Crystal & Symmetry & System & measured & Functional & Result \\
\hline
Li2ZnTiO4 & I-42m & temperature: 300 & - & r2SCAN+U & r²SCAN+U Boltzmann transport lattice thermal conductivity κ_lat along [001] at room temperature 12.83 W/(m K); Δκ_lat/κ_lat on full isotopic enrichment of every element (r2SCAN+U, 300 K) 6.2 % \\
NbV3O4(PO4)4 & I4 & temperature: 300 & - & r2SCAN+U & r²SCAN+U Boltzmann transport lattice thermal conductivity κ_lat along [001] at room temperature 2.57 W/(m K) \\
zircon-type LuVO4 & I41/amd & temperature: 300 & thermal conductivity = 8 W/(m K) (single crystal, along c, undoped, approximate literature average) & r2SCAN+U & r²SCAN+U Boltzmann transport lattice thermal conductivity κ_lat along [001] at room temperature 7.53 W/(m K) \\
monoclinic Sr3WO6 (tristrontium tungstate) & P21/c, No. 14 & temperature: 300 & - & r2SCAN+U & r²SCAN+U Boltzmann transport lattice thermal conductivity κ_lat along [001] at room temperature 1.93 W/(m K) \\